First-principles data

We ran rev-vdW-DF2 on NH2(ads) on NH-precovered Ru(0001) with a NH areal density of 9.8 × 10^14 cm⁻² (cell cross-section 1.02 nm^2) (remark: the layer rearranges into a higher form than its reference, and a lower one may exist) and found that its shortest interfacial N–Ru bond, adsorbate N to surface Ru is 2.11 angstrom and its r(N–H) within the adsorbate is 1.02 angstrom.